PET-MAD-S 1.6 (machine-learned potential) predicts that BeZnSi2P4 (Fmm2) has a volume per atom of 17.8 Å3/atom.
PBEsol gives Mn2FeCo4Ni5 (Pmm2) (+3% biaxial strain in the (001) plane) a maximum first-shell Ni–neighbour separation r_max of 2.549 Å and a strain component in the direction normal to (001) of -3.441 %.